Simulation summary

Calculations on CsRbTe (F-43m) with HSE06 yield a theoretical energy gap of 2.63 eV.
Calculations on TlInS2 (C2/c) with evGW0 yield a theoretical energy gap of 2.71 eV. Experimentally, TlInS2 (C2/c) has a band gap of 2.2 eV (indirect).
With r2SCAN, we obtain for Lu$_7$Ag$_4$Cu$_3$S$_{14}$ (P3) a theoretical energy gap of 2.03 eV.
With HSE06, we obtain for AuSi$_7$(P$_2$O$_7$)$_8$ (P$\bar{1}$) a theoretical energy gap of 2.22 eV.